DFT results

Compound; Symmetry; System; Theory; Remark; Result; experiment
η-MgZn₂; P6₃/mmc, no. 194; -; DFT-r2SCAN; doubtful: the k-mesh, or the interpolation on it, may be too coarse; "lattice parameter a 5.153 Å; length of lattice vector c 8.372 Å"; a = 5.22, c = 8.56 Å (MgZn2 type (C14))
Mo; -; slab model of the (110) surface, about 9 Å thick; DFT-PBE; -; "lattice parameter a 3.158 Å; lattice parameter b 4.466 Å; average nearest-neighbor distance 2.659 Å; geometric thickness (center to center of the outermost atoms) 6.531 Å"; -
TiVMnCo; P4mm, no. 99; -; DFT-PBE; -; "lattice parameter a 2.930 Å; length of lattice vector c 5.834 Å; density 7.051 g/cc; average nearest-neighbor distance 2.510 Å; minimum distance between any two atoms 2.468 Å"; -
Mo2S2SeTe; P3m1; -; rVV10; -; "lattice parameter a 3.343 Å; length of lattice vector c 13.08 Å"; -
ordered InP₀.₅Sb₀.₅; R3m, no. 160; point defect Sn(Sb), 1 in 7; DFT-PBEsol; -; "lattice parameter a 4.352 Å; length of lattice vector c 21.79 Å; ⟨d⟩ from the doped site to its 4 NNs 2.739 Å; relative change in volume per atom -0.211 %"; -
In4Ga19GeAs24; P3m1; -; DFT-r2SCAN; -; "lattice parameter a 8.126 Å; length of lattice vector c 20.04 Å"; -
Be₅O₄S; R3m, no. 160; -; DFT-PBEsol; -; "lattice parameter a 2.846 Å; length of lattice vector c 34.98 Å"; -
MgCdZnO₃; P2₁/m, no. 11; point defect Ga(Cd), 1 in 4; DFT-r2SCAN; -; "lattice parameter a 5.466 Å; lattice parameter b 3.112 Å; length of lattice vector c 7.568 Å; ⟨d⟩ from the doped site to its 6 NNs 2.139 Å; relative change in volume per atom -0.430 %"; -